First-principles data

PW91 gives CuInO2 (space group No. 187) a formation energy of -0.86 eV/atom.

SCAN predicts that LuSi2NbO8 (space group No. 119) (+3% biaxial strain in the (001) plane) has a calculated E_gap of 3.14 eV.